* low-density a-InGaZnO₄ (ρ = 4.75 g/cm³), O atom (bonded to 2 In, 1 Ga and 1 Zn; 2.71 Å from the defect) at an O vacancy (charge 0; the missing O was bonded to 2 Ga and 1 Zn; nearest metals Ga at 2.1 Å, Ga at 2.4 Å, Zn at 2.6 Å, In at 3.6 Å and In at 3.6 Å): HSE06 on r²SCAN geometries (remark: such values missed their lab check; a learned potential made the glass) quadrupole coupling C_Q of ¹⁷O -3.81 MHz